compound	symmetry	theory	result
ZrPd7Al2	I4/mmm	DFT-r2SCAN	4d-projected local density of states at the Fermi level per eV per zirconium atom 0.48; 4d-projected local density of states at the Fermi level per eV per palladium atom 0.15; 3p-projected local density of states at the Fermi level per eV per aluminum atom 0.27
NbCoAl2	P4/mmm	DFT-r2SCAN	4d-projected local density of states at the Fermi level per eV per niobium atom 0.79; 3d-projected local density of states at the Fermi level per eV per cobalt atom 0.42; 3p-projected local density of states at the Fermi level per eV per aluminum atom 0.12
CoRh5	Pmmm	DFT-r2SCAN	3d-projected local density of states at the Fermi level per eV per cobalt atom 1.17; 4d-projected local density of states at the Fermi level per eV per rhodium atom 1.22
V8Zn2C3N3	P-3m1	DFT-r2SCAN	3d-projected local density of states at the Fermi level per eV per vanadium atom 0.69; 3d-projected local density of states at the Fermi level per eV per zinc atom 0.010; 2p-projected local density of states at the Fermi level per eV per carbon atom 0.031; 2p-projected local density of states at the Fermi level per eV per nitrogen atom 0.075